Computed values

Compound & Space group & Case & Functional & Result \\
\hline
CuSbBiS & P4/nmm & external pressure of 3 GPa & DFT-r2SCAN & volume 22.0 Å³/atom \\
Al2AsPO8 & P222 & -2.4% equibiaxial strain in (100) & PBE0@PBE & computed band gap 6.26 eV \\
Y2Sc2AlN5 & R3m & - & PET-OMAD-S (machine-learned potential) & volume 11.8 Å³/atom \\
Ba2Sb & I4/mmm & - & PW91 & density of states within about 0.2 eV of the Fermi level 0.552 states/eV per atom \\